Crystal & Space group & System & Functional & Remark & Energy of formation [eV/atom] \\
\hline
SiTaV & P4/nmm & - & DFT-HSE06 & doubtful: it includes the strain energy of another functional's geometry & -0.7 \\
NiScSn & F-43m & - & DFT-PBEsol & - & -0.7 \\
ScPd4Au5 & P-1 & - & N12 & doubtful: it includes the strain energy of another functional's geometry & -0.4 \\
N7Nb5Ta2 & P-6m2 & - & DFT-r2SCAN & - & -1.3 \\
Hg2Se2Te3Zn3 & Cm & - & DFT-PBEsol & - & -0.3 \\
Mo2S16TiW4Zr & Amm2 & - & DFT-HSE06 & doubtful: it includes the strain energy of another functional's geometry & -0.9 \\
As2In5N2Sb & R3m & - & vdW-DF2 & doubtful: it includes the strain energy of another functional's geometry & 0.3 \\
Ni3O6Tl & C2/m & - & DFT-PBEsol & - & -0.8 \\
O6SbSr2Y & R-3 & - & r2SCAN+D3(BJ)-ATM & - & -3.0 \\
GaRhTiV & F-43m & - & DFT-r2SCAN & - & -0.7 \\
C2GaGeMo4 & P-6m2 & - & DFT-r2SCAN & - & -0.1 \\
F6HgKLiRb & F-43m & - & DFT-r2SCAN & - & -2.4 \\
GeS4Se4Si3 & P1 & - & rev-vdW-DF2 & - & -0.5 \\
Mo2S8SnW & Pm & nanosheet, 1L nanosheet & SevenNet-l3i5 (machine-learned potential) & doubtful: it includes the strain energy of another functional's geometry & -0.6 \\
CuMoPt2 & P4/mmm & - & r2SCAN+SOC & doubtful: it includes the strain energy of another functional's geometry & -0.3 \\
LiSiGeAs3 & Cc & - & r2SCAN+D3(BJ) & doubtful: it includes the strain energy of another functional's geometry & -0.2 \\